gaseous Ir(PMe3)⁺ (triplet, cation of: (trimethylphosphine)iridium) was studied in ωB97X-D3(BJ), where its r(Ir-P) equals 2.211 Å.